DFT results

Ni3Au3Sn2 (space group Pm) by r2SCAN meta-GGA → shortest distance from Sn to its first shell of neighbours 2.556 Å, longest distance from Sn to its first shell of neighbours 3.139 Å
Cu4Cd2SnSiS2Se6 (space group Cm) by HSE06 hybrid DFT → shortest distance from Sn to its first shell of neighbours 2.420 Å, longest distance from Sn to its first shell of neighbours 2.533 Å
Cu2HgSnSSe3 (space group Cm) by r2SCAN meta-GGA → shortest distance from Sn to its first shell of neighbours 2.469 Å, longest distance from Sn to its first shell of neighbours 2.583 Å
Sn2PtSe6 (space group C2/m) by r²SCAN+rVV10 → shortest distance from Sn to its first shell of neighbours 2.694 Å, longest distance from Sn to its first shell of neighbours 2.726 Å
HfZrSn2S8 (space group C2/m) by r2SCAN meta-GGA → shortest distance from Sn to its first shell of neighbours 2.558 Å, longest distance from Sn to its first shell of neighbours 2.621 Å
Sr4Ca2SnGeSe8 (space group C2/m) by r2SCAN meta-GGA → shortest distance from Sn to its first shell of neighbours 3.027 Å, longest distance from Sn to its first shell of neighbours 3.029 Å
Rh10SnGe5 (space group Pm) by r2SCAN meta-GGA → shortest distance from Sn to its first shell of neighbours 2.637 Å, longest distance from Sn to its first shell of neighbours 3.164 Å
SnZrO3 (space group P4mm), +1% [110] uniaxial strain, lateral dimensions fixed by r2SCAN meta-GGA → shortest distance from Sn to its first shell of neighbours 2.434 Å, longest distance from Sn to its first shell of neighbours 2.434 Å
SnF4 (space group C2/c) by HSE06+D3 → shortest distance from Sn to its first shell of neighbours 2.071 Å, longest distance from Sn to its first shell of neighbours 2.113 Å
Cu2Ni3Sn2 (space group C2/m) by r2SCAN meta-GGA → shortest distance from Sn to its first shell of neighbours 2.505 Å, longest distance from Sn to its first shell of neighbours 2.598 Å
Ti3Sn2N5 (space group C2/m) by r2SCAN meta-GGA → shortest distance from Sn to its first shell of neighbours 2.110 Å, longest distance from Sn to its first shell of neighbours 2.318 Å
Sn2SiGe5C2 (space group Cm) by r2SCAN meta-GGA → shortest distance from Sn to its first shell of neighbours 2.253 Å, longest distance from Sn to its first shell of neighbours 2.668 Å
Ge2Sn2TeSSe2 (space group Cm) by r²SCAN+rVV10 → shortest distance from Sn to its first shell of neighbours 2.633 Å, longest distance from Sn to its first shell of neighbours 3.276 Å
SnCd5Se3TeS2 (space group Cm) by r2SCAN meta-GGA → shortest distance from Sn to its first shell of neighbours 2.829 Å, longest distance from Sn to its first shell of neighbours 2.966 Å
NbSn2PtTe7Se (space group Pm) by DFT (PBEsol) → shortest distance from Sn to its first shell of neighbours 2.763 Å, longest distance from Sn to its first shell of neighbours 3.074 Å
SnS (space group P21/m) by r²SCAN+rVV10 → shortest distance from Sn to its first shell of neighbours 2.625 Å, longest distance from Sn to its first shell of neighbours 3.219 Å